DFT results

[Mn(C2H7O7P2)(H2O)4]⁺(aq), octahedral, sextet, ligand bound by 2 phosphoryl O, protonated at alcohol O and phosphoryl O ×3; ligand, in any protonation state: 1-hydroxyethane-1,1-diphosphonate by ωB97M-V/SMD//B3LYP-D4 with no outer waters => intrinsic atomic orbital partial charge on manganese 1.46 e, intrinsic atomic orbital charge on the 1-hydroxyethane-1,1-diphosphonate ligand -0.72 e, mean IAO charge of the aqua ligands 0.07 e, IAO partial charge of the most positively charged hydrogen atom 0.450 e, electron spin population at the manganese centre 4.80